Simulation summary

Crystal; Case; Method; Defect formation energy [eV]
Hf3PtS8; neutral S vacancy (site 1 of 4) in a sheet, 36-atom cell, from the pure elements; HSE06; 1.91